amorphous InGaZnO4 of low density (5.53 g/cm³), Ga atom (bonded to 4 O; 3.74 Å from the defect) at an O vacancy (charge +2; the missing O was bonded to 1 Ga and 2 Zn; nearest metals Zn at 2.2 Å, Ga at 2.3 Å, Zn at 2.5 Å, Zn at 3.1 Å and Ga at 3.7 Å); r²SCAN (remark: not checked against measurements; a learned potential made the glass; without the cell's charged background, about 0.2 eV higher per unit of positive charge; with the core hole its sign may differ); initial-state Ga 1s binding-energy shift (relative to its element's mean in the defect-free film) 0.41 eV; initial-state Ga 1s binding-energy shift (relative to the same atom without the defect) 0.46 eV